Q: What does r²SCAN give for B bound to the O vacancy in ruthenium(IV) oxide (P42/mnm, no. 136) (remark: not checked against measurements; run without spin, though r2SCAN would give the crystal moments)?
A: The log10 of the vacancy-to-host-atom ratio at which half of the boron is trapped at 100 °C is -2.4, the log10 of the vacancy-to-host-atom ratio at which half of the boron is trapped at 400 °C is -1.7 and the log10 of the vacancy-to-host-atom ratio at which half of the boron is trapped at 800 °C is -1.3.

Task: estimate the r2SCAN+rVV10 on rescaled r2SCAN geometries result for B bound to the Ta vacancy in tantalum mononitride (P-62m, no. 189) (the lowest of the inequivalent Ta sites) (remark: not checked against measurements; includes the vacancy's move to another kind of site).
Answer: log10 of the vacancy-to-host-atom ratio at which half of the boron is trapped at 100 °C -33.9, log10 of the vacancy-to-host-atom ratio at which half of the boron is trapped at 400 °C -18.9 and log10 of the vacancy-to-host-atom ratio at which half of the boron is trapped at 800 °C -11.9

Q: What does r2SCAN+rVV10 on rescaled r2SCAN geometries give for B bound to the Al vacancy in Al1 Sc1 (Pm-3m, no. 221) (remark: not checked against measurements)?
A: The log10 of the vacancy-to-host-atom ratio at which half of the boron is trapped at 100 °C is -11.7, the log10 of the vacancy-to-host-atom ratio at which half of the boron is trapped at 400 °C is -6.9 and the log10 of the vacancy-to-host-atom ratio at which half of the boron is trapped at 800 °C is -4.7.

Task: estimate the RPBE on rescaled r2SCAN geometries result for B bound to the Al vacancy in Al1 N2 Ti1 (I41/amd, no. 141) (remark: not checked against measurements; the lone vacancy reconstructs, with one Ti atom moved from its own site to a site of Al).
Answer: log10 of the vacancy-to-host-atom ratio at which half of the boron is trapped at 100 °C -49.6, log10 of the vacancy-to-host-atom ratio at which half of the boron is trapped at 400 °C -27.5 and log10 of the vacancy-to-host-atom ratio at which half of the boron is trapped at 800 °C -17.3